Calculations on an N atom (in H7HfIN3Si; bonded to 2 H and Hf; accepting an H bond from N; one of 2 alike) of the adsorbed product of the step Hf-N-H* + SiH2I2 → Hf-N-SiH2I* + HI (earlier: HfCl4 binds at N-H and loses Cl as HCl, then NH3 replaces the grafted group's Cl with NH2, releasing HCl (three times)) on (0001) surface of β-Si₃N₄ with NH₂ and NH coverages of 6.0 and 6.0 nm⁻² (adsorbate coverage of 0.67 per nm²) with r2SCAN on r2SCAN+rVV10 geometries (remark: the product may have lower forms) yield a Q_Bader of N (ground state) of -1.39 e, a Bader atomic charge q(N) in the core-hole final state, hole charge counted of -1.28 e, a screening electrons gained by the adsorbate with the core hole (Bader count, which overstates charge transfer) of 0.21 and a spread of the N 1s initial-state shifts across like atoms (highest minus lowest) of 0.34 eV.